crystal; symmetry; theory; remark; result
strontium rhodium oxide (SrRhO3); I4/mcm, No. 140; DFT-r2SCAN; -; "largest atomic moment 0.53 μB; magnetisation 0.20 T; size of the spin polarisation at Fermi level 94 %; lead of parallel spins over the best other order 17 meV per magnetic atom"
thorium selenide (Th2Se3); Pnma, No. 62; DFT-r2SCAN; the magnetic order is undecided; "largest atomic moment 0.05 μB; magnetisation 0.02 T; size of the spin polarisation at Fermi level 28 %"
LiLa2MoO6; P21/c; r²SCAN+U; -; "largest atomic moment 0.51 μB; magnetisation 0.09 T; lead of parallel spins over the best other order 1 meV per magnetic atom"
scandium gallium ruthenium oxide (Sc11Ga20RuO48); P1, No. 1; DFT-r2SCAN; -; "largest atomic moment 0.67 μB; magnetisation 0.01 T"
Ti-Au-Zn compound Ti6AuZn; Pm-3, No. 200; r²SCAN+rVV10; -; "largest atomic moment 0.36 μB; magnetisation 0.00 T; size of the spin polarisation at Fermi level 0.00 %; lead of parallel spins over the best other order -5 meV per magnetic atom"
Ti10CuSn6; P-31m; DFT-r2SCAN; the magnetic order is undecided; "largest atomic moment 0.64 μB; magnetisation 0.00 T; size of the spin polarisation at Fermi level 0.00 %; lead of parallel spins over the best other order -3 meV per magnetic atom"
Ti-Co-Cu compound Ti3Co4Cu; P4/mmm, No. 123; DFT-r2SCAN; the magnetic order is undecided; "largest atomic moment 1.38 μB; magnetisation 0.18 T; size of the spin polarisation at Fermi level 57 %; lead of parallel spins over the best other order -42 meV per magnetic atom"
niobium cobalt boride (Nb3Co4B7); Cmcm, No. 63; DFT-r2SCAN; the magnetic order is undecided; "largest atomic moment 0.45 μB; magnetisation 0.12 T; size of the spin polarisation at Fermi level 6 %; lead of parallel spins over the best other order 0.0 meV per magnetic atom"
CuIn24Si11S36; P1; r²SCAN+rVV10; the magnetic order is undecided; "largest atomic moment 0.11 μB; magnetisation 0.01 T"
barium gadolinium zinc oxide (BaGd2ZnO5); Pnma, No. 62; DFT-r2SCAN; the magnetic order is undecided; "largest atomic moment 6.87 μB; magnetisation 0.00 T; lead of parallel spins over the best other order -3 meV per magnetic atom"
Mn-Au-Zn compound MnAu12Zn3; P-6m2, No. 187; DFT-r2SCAN; -; "largest atomic moment 4.39 μB; magnetisation 0.00 T; size of the spin polarisation at Fermi level 0.00 %; lead of parallel spins over the best other order -23 meV per magnetic atom"
GdFe4B; P6/mmm; DFT-r2SCAN; -; "largest atomic moment 7.35 μB; magnetisation 0.20 T; size of the spin polarisation at Fermi level 19 %; lead of parallel spins over the best other order -89 meV per magnetic atom"
Ce4AsS3; I4/mmm, No. 139; r²SCAN+rVV10; the magnetic order is undecided; "largest atomic moment 1.02 μB; magnetisation 0.01 T; size of the spin polarisation at Fermi level 1 %"
titanium iron germanide (TiFeGe2); Pbam, No. 55; DFT-r2SCAN; -; "largest atomic moment 2.43 μB; magnetisation 0.00 T; size of the spin polarisation at Fermi level 0.00 %; lead of parallel spins over the best other order -39 meV per magnetic atom"
DyTcFe; Imma; DFT-r2SCAN; 4f moments left out; "largest atomic moment 2.80 μB; magnetisation 0.00 T; size of the spin polarisation at Fermi level 0.00 %; lead of parallel spins over the best other order -4 meV per magnetic atom"
nickel indium sulfide (Ni7InS16); R-3, No. 148; DFT-r2SCAN; -; "largest atomic moment 1.36 μB; magnetisation 0.06 T; size of the spin polarisation at Fermi level 26 %; lead of parallel spins over the best other order -82 meV per magnetic atom"